Calculated properties

[rev-vdW-DF2] Rb2PdTe2(100) surface (space group Immm, No. 71), t_film = 4.0 Å: work function φ = 3.58 eV
[GGA-PBEsol] Ga2TeSe, neutral antisite tellurium on the gallium sublattice (next to 1 Ga and 3 Te) in a sheet, 36-atom host supercell (remark: doubtful): work function φ = 4.68 eV
[GGA-PBE] La2Co2AlAs (space group P4mm, No. 99), neutral vacancy on the aluminum sublattice, 24-atom host supercell: average outward displacement of the defect's nearest neighbors = 0.078 Å, largest displacement of a host atom = 0.146 Å
[r²SCAN] GeSi5C5Sn (space group Cm, No. 8), neutral antisite germanium on the silicon sublattice (next to 3 C and 1 Ge), 36-atom supercell, elemental reference states (remark: doubtful: it includes the strain energy of another functional's geometry): energy of formation = 0.79 eV
[PET-OMat-S (machine-learned potential)] B3 BeSe, neutral interstitial lithium, 54-atom supercell, Se-rich conditions: energy of formation = 0.27 eV
[GGA-PBE] layered LiCoO2 (space group R-3m, No. 166), neutral interstitial oxygen, in-plane strain: +2% biaxial, plane: (0001), cell size: 28 atoms, μ_i = μ_i(pure element): energy of formation = 1.56 eV
[r²SCAN] TaWMoSi6 (space group Fmm2), (100) surface, 6.8 Å film: work function φ = 4.18 eV
[r²SCAN+rVV10] AlB2-type ThAl2(11-20) surface, t_film = 8.8 Å: work function φ = 4.19 eV
[GGA-PBEsol] Co3NiSi8 (space group Cmmm), Ge substituting for Si (next to 2 Co and 2 Ni), 12.5% Ge: a-axis lattice constant = 7.585 Å, lattice constant b = 10.71 Å, c-axis lattice parameter = 3.779 Å, doped-site bond distance d_avg, averaged over the 4 nearest neighbours = 2.345 Å, per-atom volume change ΔV/V_0 = 1.847 %
[rev-vdW-DF2] 1T-PtSe2 (space group P-3m1, No. 164), phosphorus atom occupying a selenium lattice site, 16.7% P doping (remark: doubtful: the average over energy may be far from the value at the Fermi level itself, and can even change the other way): electronic density of states near the Fermi level (within about 0.4 eV) = 0.257 states/eV per atom
[r²SCAN+D3(BJ)] CdHg2SeTe2 (space group P3m1), Br substituting for Se, 1 in 4: calculated gap between the highest occupied and lowest unoccupied levels = 0.000 eV
[GGA-PBE] SnGeSi2O8 (space group P1, No. 1): average volume per atom = 16.4 Å³/atom